GGA-PBEsol run on Ba2Ge3AsF2 (P4mm) finished: density = 5.75 g/cm³, states at Fermi level = 0.25 per eV per atom
r²SCAN run on nickel silver nitride (Ni3AgN) (Pm-3m) finished: net magnetic moment = 0.25 μB/atom
isotropic Eliashberg theory in PBEsol run on IrCuBe2 intermetallic (Fm-3m) finished: superconducting temperature by isotropic Eliashberg theory = 0.0 K
r²SCAN+rVV10 run on KBiO2 (C2/c) finished: density = 6.31 g/cm³, energy above competing phases = -58 meV/atom, cohesive energy = 3.84 eV/atom
PBEsol, Reuss's bound at 300 K run on LaIrSi3 (I4mm) finished: Reuss bulk modulus at 300 K by PBEsol = 129.2 GPa
r²SCAN+rVV10 run on Cs3BaSbTe (P3m1) finished: net magnetic moment = 0.00 μB/atom
GGA-PBE run on lithium tin antimonide (LiSnSb) (F-43m) finished: net magnetic moment = 0.00 μB/atom
r²SCAN+D4 run on NbNBr2 (P2_1/m) finished: volume = 28.3 Å³/atom
r²SCAN+rVV10 run on thallium cadmium selenide (Tl2CdSe2) (I-42d) (remark: without LO-TO splitting) finished: highest zone-center phonon frequency = 169 cm-1
r²SCAN+rVV10 run on lithium strontium cobalt hydride (LiSr2CoH6) (Fm-3m) finished: largest atomic moment = 1.50 μB, magnetisation = 0.00 T, lead of parallel spins over the best other order = -49 meV per magnetic atom
r²SCAN run on Mo2WTe2O15 (P1), spin polarisation off finished: volume = 12.3 Å³/atom
r²SCAN run on NH4OF5 (C2) finished: density = 1.72 g/cm³, energy above competing phases = -10 meV/atom, cohesive energy = 3.26 eV/atom
r²SCAN+rVV10 run on sodium lithium vanadium oxide (NaLi2VO4) (I-42m) finished: formation energy = -2.50 eV/atom
r²SCAN+rVV10 run on cesium molybdenum sulfide (Cs2Mo3S3) (P-6m2) finished: spin polarisation of the current, negative for the minority spin = 0.0 %, root-mean-square Fermi velocity = 3.41 10⁵ m/s, lowest plasma frequency of any direction = 0.68 eV, resistivity times mean free path = 45.5 10⁻¹⁶ Ω m², resistivity times mean free path, along the best axis = 18.7 10⁻¹⁶ Ω m², resistivity times mean free path, along the worst axis = 161.2 10⁻¹⁶ Ω m²
r²SCAN run on La2Pd2O5 (P42/m) finished: formation energy = -2.40 eV/atom
r²SCAN run on chalcopyrite SnMgP2 finished: volume = 25.0 Å³/atom
linear response in r²SCAN run on ordered IrGe0.5Si0.5 (Pmc2_1) finished: electron-phonon coupling λ = 2.03
r²SCAN run on MoRe intermetallic (Pm-3m) finished: volume = 15.2 Å³/atom
r²SCAN run on lithium metagermanate (Li2GeO3) (P6_1) finished: electronic permittivity = 2.87, lowest optical vibration at Γ = 80 cm⁻¹, highest vibration at Γ, with the longitudinal shift = 874 cm⁻¹, mean frequency of the polar vibrations = 339 cm⁻¹
r²SCAN+rVV10 run on calcium iridium nitride (CaIrN) (P4_2/mmc) finished: share of sunlight that a flat surface absorbs = 37 %, plasmonic quality −ε1/ε2 at 633 nm = 0.78, reflectance at 633 nm = 59 %
r²SCAN run on zinc hydroxide fluoride (Zn(OH)F) (Pmn2_1) finished: largest longitudinal piezoelectric stress coefficient = 0.90 C/m², largest longitudinal piezoelectric strain coefficient = 8.0 pC/N, largest longitudinal piezoelectric voltage coefficient = 85.9 mV m/N, largest piezoelectric shear coefficient = 13.9 pC/N, hydrostatic piezoelectric coefficient = 4.0 pC/N, largest coupling of a longitudinal thickness vibration = 5.6 %
r²SCAN+rVV10 run on 3R-Lu2CCl2 finished: density = 7.18 g/cm³, energy above competing phases = -51 meV/atom, cohesive energy = 5.78 eV/atom
r²SCAN run on Ca3LaGa8 intermetallic (P6/mmm) finished: net magnetic moment = 0.00 μB/atom
r²SCAN+rVV10, from the optical spectrum run on barium copper silver phosphide (BaCu5AgP2) (P4/mmm) finished: plasma energy of the free electrons = 4.37 eV